First-principles data

Within DFT (r2SCAN), CdZn2O3 (P63mc) is found to have a softest optical mode frequency at q = 0 (negative if unstable) of 27.27 1/cm, a directionally averaged lattice thermal conductivity κL at room temperature of 12.03 W/(m·K), a lattice thermal conductivity perpendicular to the c axis at room temperature of 14.32 W/(m·K), a lattice thermal conductivity parallel to c (300 K) of 7.441 W/(m·K) and a mean phonon thermal conductivity κph at room temperature, excluding phonon-isotope scattering of 12.71 W/(m·K).
Sn2Pb2In4K3Rb (I4mm) was studied in DFT (r2SCAN), where its maximum zone-centre vibrational frequency of the computational cell equals 139.0 1/cm and its mixing energy relative to Rb2In2PbSn and K2In2PbSn in the P4mm structure equals 1.544 meV/atom.
Within DFT (r2SCAN), ZnRu3V2 (P4/mmm) (ε_[001] = -1.6%, uniaxial) is found to have a unit cell dimension a of 3.005 angstrom, a c-axis length of 8.819 angstrom, a mass density of 9.812 g/cm^3, an average distance from each atom to its closest neighbor of 2.541 angstrom, a shortest bond length from Zn to its first coordination sphere of 2.632 angstrom and a distance from Zn to its farthest first-shell neighbor of 3.005 angstrom.
Within PET-MAD-S 1.6 (machine-learned potential), Cu2CaSiS4 (I-42m) is found to have an isotropic shear modulus μ (Hill approximation) of 18.40 GPa, a Hill-averaged Young's modulus of 50.26 GPa, a second-order elastic constant C11 of 113.4 GPa, a second-order elastic constant C12 of 68.92 GPa, a second-order elastic constant C13 of 59.72 GPa and a second-order elastic constant C33 of 53.28 GPa.
Within DFT (LDA), IrLiRb2F6 (Fm-3m) is found to have a cell volume per atom of 13 Å³ per atom.
CuAu-I ordered InGaAs2 (P-4m2) (+3% uniaxial strain along [001]) was studied in DFT (r2SCAN) (remark: doubtful: the differences between the cells may be largely numerical noise or rounding), where its softest optical mode frequency at q = 0 (negative if unstable) equals 64.89 1/cm.
PCl3 (P-1) was studied in rVV10 (remark: without LO-TO splitting), where its top zone-centre optical mode equals 469 1/cm.
Within vdW-DF2, AcSBr (P4/nmm) (remark: without LO-TO splitting) is found to have a top zone-centre optical mode of 238 1/cm.
Within DFT (r2SCAN), Ru3Zr5 (P4/mmm) (-2.25% strain along the [110] axis, no transverse cell relaxation) is found to have a DOS within ~0.2 eV of EF of 0.632 states/eV per atom, a total energy per atom referenced to zero strain of 7.458 meV/atom and a uniaxial normal stress (compression negative) of -5.900 GPa.
Sn2HfS6 (R-3) (external pressure of 2 GPa) was studied in r²SCAN+D3(BJ) (remark: without LO-TO splitting), where its top zone-centre optical mode equals 341 1/cm.
GaTlLi2S4 (I-4) was studied in DFT (r2SCAN), where its mass density equals 3.957 g/cm^3, its average distance from each atom to its closest neighbor equals 2.354 angstrom, its unit cell dimension a equals 5.656 angstrom, its c-axis length equals 10.92 angstrom and its S-site bond length averaged over the 4 nearest neighbours equals 2.425 angstrom.
Within BEEF-vdW, Ti2Se (P63/mmc) is found to have a calculated electronic band gap of 0.0 eV.